Calculated properties

When Sc2IrPt (space group P4/mmm) is calculated with HSE06 hybrid DFT (remark: doubtful: it includes the strain energy of another functional's geometry), the ΔHf is -1.3 eV/atom.

We ran MACE-MPA-0 (machine-learned potential) on TaFeRhZn (space group F-43m) and found that its ΔHf is -0.3 eV/atom.

We ran AM05 on Cs2BrClF12 (space group R-3) (remark: doubtful: it includes the strain energy of another functional's geometry) and found that its ΔHf is -1.4 eV/atom.

When Pd2Cd5In (space group P3m1) is calculated with DFT (PBEsol), the ΔHf is -0.3 eV/atom.

When Ca4PdPt3In2 (space group P1) is calculated with r²SCAN+SOC (remark: doubtful: it includes the strain energy of another functional's geometry), the ΔHf is -0.9 eV/atom.

We ran MACE-MPA-0 (machine-learned potential) on HfNbTaTiC4 (space group P-1) and found that its ΔHf is -0.8 eV/atom.

When MgPb2SSe2 (space group P3m1) is calculated with HSE06 hybrid DFT, the ΔHf is -0.8 eV/atom.

We ran SevenNet-l3i5 (machine-learned potential) on BaSr3Pt8Ge2Sb6 (space group Fmm2) and found that its ΔHf is -0.8 eV/atom.

We ran DFT-LDA on Ba4Mg4AsP3O2 (space group Amm2) (remark: doubtful: it includes the strain energy of another functional's geometry) and found that its ΔHf is -1.6 eV/atom.

When HfMoSi4 (space group P4/mmm) is calculated with r2SCAN meta-GGA, the ΔHf is -0.4 eV/atom.

When Mg2Au4CuSn (space group R-3m) is calculated with HSE06 hybrid DFT (remark: doubtful: it includes the strain energy of another functional's geometry), the ΔHf is -0.3 eV/atom.

When Zr3AlO (space group Cmcm) is calculated with DFT-LDA (remark: doubtful: it includes the strain energy of another functional's geometry), the ΔHf is -1.5 eV/atom.